BiSbSe4 (P-1, No. 2)
functional: r²SCAN+rVV10
energy relative to competing phases: 10 meV atom⁻¹

Mo2WN (C2/m, No. 12)
functional: r²SCAN
energy relative to competing phases: 55 meV atom⁻¹
density of states at the Fermi level: 0.54 per eV per atom

V2CrC2 (I4/mmm)
functional: r²SCAN
energy relative to competing phases: 45 meV atom⁻¹
density of states at the Fermi level: 0.43 per eV per atom

CrSnF7 (P2/c)
functional: r²SCAN+U+rVV10
energy relative to competing phases: 26 meV atom⁻¹

Sn9Ni3Co9Zr8Sc (P31m, No. 157)
functional: r²SCAN
energy relative to competing phases: 26 meV atom⁻¹
density of states at the Fermi level: 0.34 per eV per atom

TiHfScMgO6 (R3, No. 146)
functional: r²SCAN
energy relative to competing phases: 64 meV atom⁻¹
E_coh: 6.81 eV per atom

Mn6Ta3Ti3Ge5Si (Amm2, No. 38)
functional: r²SCAN
energy relative to competing phases: 17 meV atom⁻¹
density of states at the Fermi level: 0.37 per eV per atom

SnSb2Se3S (Pmc2_1, No. 26)
functional: r²SCAN+rVV10
energy relative to competing phases: 13 meV atom⁻¹

AlZrMoS5 (R-3m)
functional: r²SCAN+rVV10
energy relative to competing phases: 37 meV atom⁻¹
E_coh: 5.21 eV per atom
density of states at the Fermi level: 0.27 per eV per atom

ZrSnS3 (Pnma)
functional: r²SCAN
energy relative to competing phases: -18 meV atom⁻¹

SnAlMn4Ge (P4/nmm, No. 129)
functional: r²SCAN
energy relative to competing phases: 65 meV atom⁻¹
density of states at the Fermi level: 0.47 per eV per atom

Pt2CoTe4 (P3m1, No. 156)
functional: r²SCAN+rVV10
energy relative to competing phases: 24 meV atom⁻¹
E_coh: 4.23 eV per atom

Se4Br2 (C2, No. 5)
functional: r²SCAN+rVV10
energy relative to competing phases: 15 meV atom⁻¹

Ti2Ni3As4 (P21/m)
functional: r²SCAN+rVV10
energy relative to competing phases: 54 meV atom⁻¹
density of states at the Fermi level: 0.69 per eV per atom

Ni2NbSi (Pmn21)
functional: r²SCAN
energy relative to competing phases: 79 meV atom⁻¹
density of states at the Fermi level: 0.65 per eV per atom

AlIrMn2 (I-4m2, No. 119)
functional: r²SCAN
energy relative to competing phases: -29 meV atom⁻¹

Sc3LaSi3 (Cc, No. 9)
functional: r²SCAN
energy relative to competing phases: 50 meV atom⁻¹
E_coh: 5.07 eV per atom
density of states at the Fermi level: 0.79 per eV per atom

sodium manganese(III) oxide (I4_1/amd, No. 141)
functional: r²SCAN+U
energy relative to competing phases: 34 meV atom⁻¹

MoV2Se6 (P6_3/mmc, No. 194)
functional: r²SCAN+rVV10
energy relative to competing phases: 4 meV atom⁻¹
E_coh: 4.38 eV per atom

InSbO3 (P2_1/c, No. 14)
functional: r²SCAN+rVV10
energy relative to competing phases: 29 meV atom⁻¹

Ni2SrC2 (Pm, No. 6)
functional: r²SCAN
energy relative to competing phases: 49 meV atom⁻¹
density of states at the Fermi level: 0.27 per eV per atom

BiLaSbO6 (P2_1/c, No. 14)
functional: r²SCAN+rVV10
energy relative to competing phases: 12 meV atom⁻¹
E_coh: 5.11 eV per atom

Zn3CuO3 (Pmm2, No. 25)
functional: r²SCAN
energy relative to competing phases: 55 meV atom⁻¹
E_coh: 3.75 eV per atom
density of states at the Fermi level: 0.07 per eV per atom

ordered ZnSn0.5Si0.5N2 (Pna2_1, No. 33)
functional: r²SCAN+rVV10
energy relative to competing phases: 34 meV atom⁻¹
E_coh: 4.41 eV per atom

CrGa4Ge (C2/m)
functional: r²SCAN
energy relative to competing phases: 58 meV atom⁻¹

vanadium(II) oxide (P6_3/mmc, No. 194)
functional: r²SCAN+U
energy relative to competing phases: 34 meV atom⁻¹

SrScZrAs3 (P21/m)
functional: r²SCAN
energy relative to competing phases: 27 meV atom⁻¹
density of states at the Fermi level: 0.14 per eV per atom

Nb2TiMg (Pm, No. 6)
functional: r²SCAN
energy relative to competing phases: 22 meV atom⁻¹
density of states at the Fermi level: 1.02 per eV per atom

Ru2Mg2Cu3NaO12 (Pn-3, No. 201)
functional: r²SCAN+U
energy relative to competing phases: 5 meV atom⁻¹

strontium zirconium oxide (R-3m, No. 166)
functional: r²SCAN
energy relative to competing phases: 310 meV atom⁻¹

WV2O7 (P2_1/c, No. 14)
functional: r²SCAN+U+rVV10
energy relative to competing phases: 25 meV atom⁻¹

Hf2W2MoTc2Zn (P4/mmm)
functional: r²SCAN
remark: with spin-orbit coupling
energy relative to competing phases: 73 meV atom⁻¹